Computed values

DFT (r2SCAN) gives Li2Te2O5 (space group P21) a B0 of 31 GPa.